gas-phase reaction Pt(iPr-amd)2 → Pt(iPr-amd) + iPr-amd, iPr-amd: N,N'-diisopropylacetamidinato by a collision-limit estimate on r2SCAN-D4//PBE0-D3(BJ) (remark: not checked against measurements) => upper-limit estimate of log10(k$_{∞}$ / s⁻¹) at T = 200 °C -24.8, upper-limit estimate of log10(k$_{∞}$ / s⁻¹) at T = 300 °C -16.6, upper-limit estimate of log10(k$_{∞}$ / s⁻¹) at T = 400 °C -10.8
gas-phase reaction HfCl4(NMe3) → HfCl4 + NMe3 by a collision-limit estimate on r2SCAN-D4//PBE0-D3(BJ) (remark: not checked against measurements) => upper-limit estimate of log10(k$_{∞}$ / s⁻¹) at T = 200 °C 8.6, upper-limit estimate of log10(k$_{∞}$ / s⁻¹) at T = 300 °C 10.4, upper-limit estimate of log10(k$_{∞}$ / s⁻¹) at T = 400 °C 11.5
gas-phase reaction SiH2Me2 → SiH2Me + Me by a collision-limit estimate on PBE0-D3(BJ) (remark: not checked against measurements) => upper-limit estimate of log10(k$_{∞}$ / s⁻¹) at T = 200 °C -21.4, upper-limit estimate of log10(k$_{∞}$ / s⁻¹) at T = 300 °C -14.4, upper-limit estimate of log10(k$_{∞}$ / s⁻¹) at T = 400 °C -9.5
gas-phase reaction ZrCp2Me2 → ZrCpMe2 + Cp by a collision-limit estimate on ωB97M(2)//PBE0-D3(BJ) (remark: not checked against measurements) => upper-limit estimate of log10(k$_{∞}$ / s⁻¹) at T = 200 °C -26.9, upper-limit estimate of log10(k$_{∞}$ / s⁻¹) at T = 300 °C -18.5, upper-limit estimate of log10(k$_{∞}$ / s⁻¹) at T = 400 °C -12.5
gas-phase reaction [AlCl2(OtBu)]2 → 2 AlCl2(OtBu) by a collision-limit estimate on r2SCAN-D4//PBE0-D3(BJ) (remark: not checked against measurements) => upper-limit estimate of log10(k$_{∞}$ / s⁻¹) at T = 200 °C -12.9, upper-limit estimate of log10(k$_{∞}$ / s⁻¹) at T = 300 °C -6.9, upper-limit estimate of log10(k$_{∞}$ / s⁻¹) at T = 400 °C -2.8
gas-phase reaction Si(NHiPr)(NMe2)3 → Si(NMe2)3 + NHiPr by a collision-limit estimate on PBE0-D3(BJ) (remark: not checked against measurements) => upper-limit estimate of log10(k$_{∞}$ / s⁻¹) at T = 200 °C -25.0, upper-limit estimate of log10(k$_{∞}$ / s⁻¹) at T = 300 °C -16.9, upper-limit estimate of log10(k$_{∞}$ / s⁻¹) at T = 400 °C -11.2
the gas-phase reaction ScCl3(AsH3) → ScCl3 + AsH3 by a collision-limit estimate on CCSD(T)//PBE0-D3(BJ) (remark: not checked against measurements) => upper-limit estimate of log10(k$_{∞}$ / s⁻¹) at T = 200 °C 8.1, upper-limit estimate of log10(k$_{∞}$ / s⁻¹) at T = 300 °C 9.6, upper-limit estimate of log10(k$_{∞}$ / s⁻¹) at T = 400 °C 10.7
gas-phase reaction Zr(CH2SiMe3)Cl3 → ZrCl3 + CH2SiMe3 by a collision-limit estimate on r2SCAN-D4//PBE0-D3(BJ) (remark: not checked against measurements) => upper-limit estimate of log10(k$_{∞}$ / s⁻¹) at T = 200 °C -12.5, upper-limit estimate of log10(k$_{∞}$ / s⁻¹) at T = 300 °C -6.9, upper-limit estimate of log10(k$_{∞}$ / s⁻¹) at T = 400 °C -2.9
gas-phase reaction GeH3(NH2) → GeH3 + NH2 by a collision-limit estimate on ωB97M-V//PBE0-D3(BJ) (remark: not checked against measurements) => upper-limit estimate of log10(k$_{∞}$ / s⁻¹) at T = 200 °C -20.5, upper-limit estimate of log10(k$_{∞}$ / s⁻¹) at T = 300 °C -13.8, upper-limit estimate of log10(k$_{∞}$ / s⁻¹) at T = 400 °C -9.2
gas-phase reaction LaBr3 → LaBr2 + Br by a collision-limit estimate on PBE0-D3(BJ) (remark: not checked against measurements) => upper-limit estimate of log10(k$_{∞}$ / s⁻¹) at T = 200 °C -32.9, upper-limit estimate of log10(k$_{∞}$ / s⁻¹) at T = 300 °C -24.2, upper-limit estimate of log10(k$_{∞}$ / s⁻¹) at T = 400 °C -18.1
gas-phase reaction Hf(NMe2)3(OSiMe3) → Hf(NMe2)3 + OSiMe3 by a collision-limit estimate on r2SCAN-D4//PBE0-D3(BJ) (remark: not checked against measurements) => upper-limit estimate of log10(k$_{∞}$ / s⁻¹) at T = 200 °C -42.7, upper-limit estimate of log10(k$_{∞}$ / s⁻¹) at T = 300 °C -31.8, upper-limit estimate of log10(k$_{∞}$ / s⁻¹) at T = 400 °C -24.2
the gas-phase reaction TeHPh → TeH + Ph by a collision-limit estimate on CCSD(T)//PBE0-D3(BJ) (remark: not checked against measurements; spin-orbit coupling is treated only roughly) => upper-limit estimate of log10(k$_{∞}$ / s⁻¹) at T = 200 °C -12.0, upper-limit estimate of log10(k$_{∞}$ / s⁻¹) at T = 300 °C -6.9, upper-limit estimate of log10(k$_{∞}$ / s⁻¹) at T = 400 °C -3.3